First-principles data

The N-B pair ($\mathrm{N_{C}}$–$\mathrm{B_{C}}$) in 4H-SiC (4H polytype, charge +1, spin 1/2, on the hexagonal site of C and the quasi-cubic site of C, about C1 symmetry, nucleus: C with 4 Si at 1.88 to 1.93 Å, 3.06 Å from the atom with the most spin) was studied in hybrid DFT (HSE06), where its ¹³C hyperfine A-tensor eigenvalue closest to zero equals 5.52 MHz, its principal ¹³C hyperfine coupling constant of intermediate magnitude equals 5.71 MHz, its A(¹³C) principal value (largest in magnitude) equals 37.9 MHz and its core-polarization contribution to the ¹³C isotropic hyperfine coupling constant equals -12.1 MHz.